r²SCAN run on zinc scandium nitride (ZnSc4N3) (space group No. 194) finished: r2SCAN-calculated adhesion work W_adh at the interface with GaN(10−10) = 3.06 J m⁻²
r²SCAN run on Hf-Ru-Rh-In compound HfRuRh2In2 (space group No. 99), partner: GaN(10-10), face: (0 0 1) finished: r2SCAN-calculated adhesion work W_adh at the interface with GaN(10−10) = 2.05 J m⁻², wetting ratio on GaN(10−10) (r2SCAN) = 0.55